First-principles data

At the WC level, a Cl_O center (site 3 of 8) in VTiHf2O8 (space group Pm, monoclinic) (1 in 16) shows a total spin magnetic moment of the cell of 3 Bohr magnetons and a largest on-site spin moment of 1.698 Bohr magnetons.
According to r2SCAN+D3(BJ), Zn2CuIrLu4 (space group R-3m, rhombohedral) has a calculated VBM–CBM gap of 0.00 eV.